Calculated properties

We ran G0W0@ωB97X-D3(BJ)//ωB97X-D3(BJ) on gaseous Ni(CO)2(OH2) (name: aquadicarbonylnickel) (remark: not checked against measurements) and found that its binding energy of occupied level 7 counted down from the HOMO, degenerate levels counted once is 14.3 eV, its binding energy of occupied level 8 counted down from the HOMO, degenerate levels counted once is 15.2 eV, its binding energy of occupied level 9 counted down from the HOMO, degenerate levels counted once is 15.2 eV, its binding energy of occupied level 10 counted down from the HOMO, degenerate levels counted once is 16.7 eV, its binding energy of occupied level 11 counted down from the HOMO, degenerate levels counted once is 18.3 eV and its binding energy of occupied level 12 counted down from the HOMO, degenerate levels counted once is 20.5 eV.

We ran G0W0@ωB97X-D3(BJ)//ωB97X-D3(BJ) on gaseous AsOI (name: iodooxoarsenic) (remark: not checked against measurements) and found that its binding energy of occupied level 7 counted down from the HOMO, degenerate levels counted once is 21.9 eV and its binding energy of occupied level 8 counted down from the HOMO, degenerate levels counted once is 29.9 eV.

We ran G0W0@ωB97X-D3(BJ)//ωB97X-D3(BJ) on gaseous CF3CHFCHF2 (name: 1,1,1,2,3,3-hexafluoropropane) and found that its binding energy of occupied level 7 counted down from the HOMO, degenerate levels counted once is 17.5 eV, its binding energy of occupied level 8 counted down from the HOMO, degenerate levels counted once is 18.3 eV and its binding energy of occupied level 9 counted down from the HOMO, degenerate levels counted once is 19.4 eV.

When gaseous Ag(dmae) (name: (2-dimethylaminoethoxo)silver) is calculated with G0W0@ωB97X-D3(BJ)//ωB97X-D3(BJ) (remark: not checked against measurements), the binding energy of occupied level 7 counted down from the HOMO, degenerate levels counted once is 12.6 eV, the binding energy of occupied level 8 counted down from the HOMO, degenerate levels counted once is 13.1 eV, the binding energy of occupied level 9 counted down from the HOMO, degenerate levels counted once is 13.6 eV, the binding energy of occupied level 10 counted down from the HOMO, degenerate levels counted once is 14.1 eV, the binding energy of occupied level 11 counted down from the HOMO, degenerate levels counted once is 14.5 eV and the binding energy of occupied level 12 counted down from the HOMO, degenerate levels counted once is 15.9 eV.